{"compound": "SnGeSi4", "space_group": "Imm2", "method": "DFT-LDA", "remark": "doubtful: it includes the strain energy of another functional's geometry", "formation energy [eV per atom]": 0.10}
{"compound": "lanthanum bismuth gallium bromide (LaBi2GaBr3)", "space_group": "P4/mmm", "method": "PET-OMAD-S (machine-learned potential)", "formation energy [eV per atom]": -0.66}
{"compound": "Te4Se5", "space_group": "P1", "method": "GGA-PBE", "remark": "doubtful: it includes the strain energy of another functional's geometry", "formation energy [eV per atom]": 0.02}
{"compound": "chalcopyrite zinc silicon phosphide", "method": "DFT-LDA", "formation energy [eV per atom]": -0.33, "lab value": "formation enthalpy = -123.9 kJ/mol"}
{"compound": "ordered Hf1.5Zr1.5N2O3", "space_group": "Cm", "method": "r2SCAN meta-GGA", "formation energy [eV per atom]": -2.94}
{"compound": "ordered Hf0.25Zr0.25Ti0.5O2", "space_group": "P1", "method": "GGA-PBEsol", "formation energy [eV per atom]": -3.36}
{"compound": "NaAuPb intermetallic", "space_group": "Fmmm", "method": "GGA-PBEsol", "formation energy [eV per atom]": -0.20}
{"compound": "GaAlSc3YN6", "space_group": "C2", "method": "MACE-MPA-0 (machine-learned potential)", "formation energy [eV per atom]": -1.36}
{"compound": "ordered CsPbBr2.75Cl0.25", "space_group": "Pm", "method": "PET-OMAD-S+D3(BJ) (machine-learned potential)", "formation energy [eV per atom]": -1.54}
{"compound": "wurtzite aluminum antimonide", "method": "PET-OMat-S (machine-learned potential)", "formation energy [eV per atom]": -0.14, "lab value": "AlSb (F-43m): formation enthalpy = -0.26092 eV/atom (298 K)"}
{"compound": "Bi2YSbS6", "space_group": "Cm", "method": "vdW-DF-C09", "formation energy [eV per atom]": -0.97}
{"compound": "hafnium tungsten carbide (HfWC)", "space_group": "P3m1", "method": "GGA-PBEsol", "formation energy [eV per atom]": -0.47}
{"compound": "ordered Cd0.4Zn0.6S0.6Te0.4", "space_group": "R3m", "method": "PBE+D3", "remark": "doubtful: it includes the strain energy of another functional's geometry", "formation energy [eV per atom]": -0.56}
{"compound": "rubidium copper telluride (RbCuTe)", "space_group": "P4/nmm", "method": "GGA-PBE", "formation energy [eV per atom]": -0.47}
{"compound": "niobium tungsten telluride (NbWTe4)", "space_group": "Cm", "system": "two-dimensional structure, 1 layer", "method": "rVV10", "formation energy [eV per atom]": -0.05}
{"compound": "CoSBr", "space_group": "Pmmn", "system": "two-dimensional structure, 1 layer", "method": "PET-OMat-S (machine-learned potential)", "remark": "doubtful: it includes the strain energy of another functional's geometry", "formation energy [eV per atom]": -0.48}
{"compound": "alpha-Pd3Nb", "method": "SevenNet-0 (machine-learned potential)", "formation energy [eV per atom]": -0.43}
{"compound": "ordered CuIn0.25Ga0.75O2", "space_group": "P-3m1", "method": "GGA-PBEsol", "formation energy [eV per atom]": -1.28}
{"compound": "Sn3S2", "space_group": "P21/m", "method": "PET-OMat-S (machine-learned potential)", "remark": "doubtful: it includes the strain energy of another functional's geometry", "formation energy [eV per atom]": -0.19}
{"compound": "LuAgSe2", "space_group": "P212121", "method": "GGA-PBEsol", "formation energy [eV per atom]": -1.14}
{"compound": "β-indium monoselenide", "method": "DFT-LDA", "formation energy [eV per atom]": -0.49, "lab value": "InSe (rhombohedral, R3m): formation enthalpy = -118 kJ/mol (298 K)"}
{"compound": "rutile-type tungsten dioxide", "method": "GGA-PBE", "formation energy [eV per atom]": -1.83, "lab value": "WO2 (monoclinic, P21/c): formation enthalpy = -590 kJ/mol"}
{"compound": "Ga3As2Sb", "space_group": "Imm2", "method": "AM05", "remark": "doubtful: it includes the strain energy of another functional's geometry", "formation energy [eV per atom]": -0.26}
{"compound": "CdGa2Se4", "space_group": "P-42m", "method": "GGA-PBEsol", "formation energy [eV per atom]": -0.57}
{"compound": "TiNiO2Br2", "space_group": "Pmm2", "method": "rev-vdW-DF2", "formation energy [eV per atom]": -1.74}
{"compound": "tantalum molybdenum sulfide (TaMoS4)", "space_group": "Pm", "method": "GGA-PBE", "remark": "doubtful: it includes the strain energy of another functional's geometry", "formation energy [eV per atom]": -0.96}
{"compound": "SnPb3 intermetallic", "space_group": "P3m1", "method": "DFT-LDA", "formation energy [eV per atom]": 0.26}
{"compound": "cadmium indium selenide (CdIn2Se4)", "space_group": "I-42m", "method": "PET-MAD-S 1.6 (machine-learned potential)", "formation energy [eV per atom]": -0.73}
{"compound": "β-Ga2O3", "space_group": "C2/m", "method": "PBE+D3", "remark": "doubtful: it includes the strain energy of another functional's geometry", "formation energy [eV per atom]": -1.87, "lab value": "formation enthalpy = -260.3 kcal/mol (β, 298 K)"}
{"compound": "ordered Zr0.25Ti0.75N", "space_group": "C2/m", "method": "GGA-PBEsol", "formation energy [eV per atom]": -1.89}
{"compound": "CoIr2Al3 intermetallic", "space_group": "P-3m1", "method": "GGA-PBEsol", "formation energy [eV per atom]": -0.84}
{"compound": "A15 BiNb3", "method": "SevenNet-0 (machine-learned potential)", "formation energy [eV per atom]": 0.08}